Computed values

| crystal | system | method | result |
|---|---|---|---|
| gaseous WO2F2⁺ | doublet, cation of: difluorodioxotungsten | ωB97X-D3(BJ) | length of the shortest bond between central W and ligand O 1.672 Å; longest W(center)–O(ligand) distance 1.799 Å; distance from the tungsten centre to a ligand fluorine atom 1.802 Å; F–W–F valence angle 116 deg; smallest fluorine–tungsten–oxygen angle 109 deg; largest F–W–O bond angle 111 deg |
| gaseous WO2(OH)(OtBu)⁺ | doublet, cation of: (tert-butoxo)(hydroxo)dioxotungsten | ωB97X-D3(BJ) | length of the shortest bond between central W and ligand O 1.687 Å; longest W(center)–O(ligand) distance 1.976 Å; min ∠O-W-O 104 deg; largest ∠O–W–O 114 deg |
| gaseous WO2(OMe) | name: methoxodioxotungsten | ωB97X-D3(BJ) | length of the shortest bond between central W and ligand O 1.707 Å; longest W(center)–O(ligand) distance 1.860 Å; min ∠O-W-O 112 deg; largest ∠O–W–O 120 deg |
| gaseous WO(OH)⁺ | triplet, cation of: hydroxooxotungsten | ωB97X-D3(BJ) | length of the shortest bond between central W and ligand O 1.651 Å; longest W(center)–O(ligand) distance 1.816 Å; O–W–O valence angle 116 deg |
| gaseous WOCl4(OH2) | name: aquatetrachlorooxotungsten | ωB97X-D3(BJ) | length of the shortest bond between central W and ligand O 1.663 Å; longest W(center)–O(ligand) distance 2.410 Å; length of the shortest bond between central W and ligand Cl 2.283 Å; longest W(center)–Cl(ligand) distance 2.315 Å; min ∠Cl-W-Cl 88 deg; largest ∠Cl–W–Cl 162 deg |
| gaseous WO2(OH)2⁻ | doublet, anion of: dihydroxodioxotungsten | ωB97X-D3(BJ) | length of the shortest bond between central W and ligand O 1.741 Å; longest W(center)–O(ligand) distance 2.004 Å; min ∠O-W-O 80 deg; largest ∠O–W–O 115 deg |
| gaseous WO(OH)2⁺ | doublet, cation of: dihydroxooxotungsten | ωB97X-D3(BJ) | length of the shortest bond between central W and ligand O 1.661 Å; longest W(center)–O(ligand) distance 1.812 Å; min ∠O-W-O 115 deg; largest ∠O–W–O 123 deg |